Calculated properties

Within HSEsol, TlMn₂S₄ in P2/m is found to have a heat of formation of -0.64 eV/atom.